Calculated properties

Crystal	Functional	Remark	Schottky barrier Φ_n [eV]	Schottky barrier Φ_p [eV]
orthorhombic ScSi (010) contact on tetragonal HgCdTe2 (100) [zincblende (110)]	r²SCAN+rVV10 with HSE06 band edges	this method failed a lab check: a barrier's change between two metals on one substrate	-0.07	0.50
interface between PtGa2 and O-terminated diamond (001)	r²SCAN with HSE06 band edges	this method failed its lab check	3.95	1.35